Simulation summary

When a Cu$_{Si}$ center in zircon-type hafnium orthosilicate is calculated with DD-RSH-CAM, the shortest Cu–O bond length, q = +1 is 1.74 Å, the magnitude of the Cu displacement from its lattice site for defect charge +1 is 0.50 Å, the shortest Cu–O bond length, q = 0 is 1.73 Å, the magnitude of the Cu displacement from its lattice site for defect charge 0 is 0.24 Å, the shortest Cu–O bond length, q = -1 is 1.78 Å and the magnitude of the Cu displacement from its lattice site for defect charge -1 is 0.01 Å.